Simulation summary

| Compound | Symmetry | Case | Theory | Result |
|---|---|---|---|---|
| La₂Pt₂CuAuZn₄ | P2₁/m | periodic 2/2 multilayer | DFT (r2SCAN) | enthalpy of formation -0.68 eV per atom |
| TlAgS | P4/nmm | - | PET-OMat-S (machine-learned potential) | GH 6.71 GPa; polycrystalline Young's modulus (Hill) 18.48 GPa; stiffness matrix element C11 46.34 GPa; stiffness matrix element C12 17.51 GPa; stiffness matrix element C13 21.21 GPa; stiffness matrix element C33 24.79 GPa |